Calculated properties

Q: What does r²SCAN on HSE06 geometries give for Sb_N in beta-Si3N4 (charge -3, spin 1/2, on the N site with 3 Si at a mean 1.74 Å, about C1 symmetry, nucleus: Si with 3 N at 1.82 to 1.84 Å and 1 Si at 2.40 Å, 3.04 Å from the atom with the most spin) (remark: this charge is never the stable one)?
A: The Voronoi spin population of the atom is 0.098 electrons.

Task: estimate the HSE06 result for Y_i in diamond cubic Si (charge +1, spin 1, about C3v symmetry, nucleus: Si with 4 Si at 2.35 to 2.36 Å, 5.97 Å from the atom with the most spin, mean of 6 alike) (remark: the ground state is unsure).
Answer: Voronoi spin population of the atom 0.006 electrons, Ns↑ − Ns↓ in the atom's PAW sphere 0.001 electrons and l = 1 component of the spin population in the atom's PAW sphere 0.001 electrons

Task: estimate the PBEsol on HSE06 geometries result for P on Si's site in Si2N2O (space group Cmc21) (charge 0, spin 1/2, about C1 symmetry, nucleus: Si with 1 O at 1.65 Å and 3 N at 1.72 to 1.73 Å, 3.02 Å from the atom with the most spin) (remark: this charge is never the stable one).
Answer: Voronoi spin population of the atom 0.007 electrons

Task: estimate the HSE06 result for the V_Si–H_i center in zinc blende Si0.5Ge0.5 (an ordered alloy, charge 0, spin 1/2, about Cs symmetry, nucleus: Si with 4 Ge at 2.39 to 2.42 Å, 5.96 Å from the atom with the most spin, mean of 2 alike).
Answer: Voronoi spin population of the atom 0.027 electrons, Ns↑ − Ns↓ in the atom's PAW sphere 0.002 electrons and l = 1 component of the spin population in the atom's PAW sphere 0.011 electrons

Task: estimate the DD-PBE0 on HSE06 geometries result for Be on Si's site in α-quartz SiO2 (space group P3221) (charge -1, spin 1/2, about C1 symmetry, nucleus: Si with 4 O at 1.61 to 1.62 Å, 4.25 Å from the atom with the most spin).
Answer: Voronoi spin population of the atom 0.001 electrons

Task: estimate the PBEsol on HSE06 geometries result for B on C's site in 4H-SiC (space group P63mc) (4H polytype, charge 0, spin 1/2, on the quasi-cubic site of C, about C1 symmetry, nucleus: Si with 3 C at 1.87 to 1.90 Å and 1 B at 1.99 Å, 1.99 Å from the atom with the most spin).
Answer: Voronoi spin population of the atom 0.068 electrons

Q: What does DD-PBE0 on HSE06 geometries give for C on O's site in monoclinic HfO2 (space group P21/c) (charge -1, spin 1/2, on the O site with 4 Hf at a mean 2.20 Å, about C1 symmetry, nucleus: Hf with 6 O at 2.05 to 2.29 Å and 1 C at 2.18 Å, 2.18 Å from the atom with the most spin) (remark: this charge is never the stable one)?
A: The Voronoi spin population of the atom is 0.018 electrons.

Task: estimate the HSE06 result for N on O's site next to interstitial H in HfSiO4 (space group I41/amd) (charge +1, spin 1/2, about C1 symmetry, nucleus: Si with 3 O at 1.60 to 1.61 Å and 1 N at 1.75 Å, 1.75 Å from the atom with the most spin) (remark: this charge is never the stable one).
Answer: Voronoi spin population of the atom -0.002 electrons, Ns↑ − Ns↓ in the atom's PAW sphere -0.003 electrons, l = 1 component of the spin population in the atom's PAW sphere -0.008 electrons and d-orbital spin population in the atom's PAW sphere 0.002 electrons

Q: What does r²SCAN on HSE06 geometries give for Fe_Hf in ordered Hf0.5Zr0.5O2 (space group Pc) (polar orthorhombic phase, Hf and Zr in alternate (001) planes, charge -1, spin 5/2, about C1 symmetry, nucleus: Zr with 7 O at 2.02 to 2.29 Å, 3.59 Å from the atom with the most spin)?
A: The Voronoi spin population of the atom is 0.009 electrons.